Within GGA-PBEsol, Ag4Hf2Se5S in Pm is found to have a mean distance from the Ag site to its first shell of neighbours of 2.858 Å.
Ag₂InAlS₂TeSe in P1, No. 1 was studied in GGA-PBEsol (remark: doubtful: the result may have an error that comes from the set-up or the analysis), where its mean distance from the Ag site to its first shell of neighbours equals 2.571 Å.
SnAg₂SbBi₂ in Cm, No. 8 was studied in GGA-PBEsol, where its mean distance from the Ag site to its first shell of neighbours equals 2.959 Å.